DFT results

According to r²SCAN+U, La1 O4 Sc1 Sr1 (No. 36) has a ΔEf of -3.64 eV/atom.

According to r²SCAN+U, Cs3VCl2F4 (P4/mmm) has a ΔEf of -2.82 eV/atom.

According to r²SCAN, As1 Ni1 Si1 (No. 14) has a ΔEf of -0.23 eV/atom.

According to r²SCAN, Br2 Cl4 Na1 V2 (No. 34) has a ΔEf of -1.57 eV/atom.

According to r²SCAN+rVV10, NaMnAs (P4/nmm) has a ΔEf of -0.67 eV/atom.

According to r²SCAN+rVV10, Sr2PbS3 (P-3m1) has a ΔEf of -1.87 eV/atom.

According to r²SCAN+U, Ba5Mn3As2F10 (P4mm) has a ΔEf of -3.19 eV/atom.

According to r²SCAN+rVV10, K1 Sb1 Zn1 (No. 194) has a ΔEf of -0.50 eV/atom.

According to HSEsol, MgGa2Te4 (I-4) has a ΔEf of -0.58 eV/atom.

According to r²SCAN, CaFe2PN4 (I-42m) has a ΔEf of -0.64 eV/atom.

At the r²SCAN level, Cu1 Sn1 U1 (No. 194) shows a ΔEf of -0.20 eV/atom.

According to GGA-PBE, B6 Ni12 Sr1 (No. 166) has a ΔEf of -0.35 eV/atom.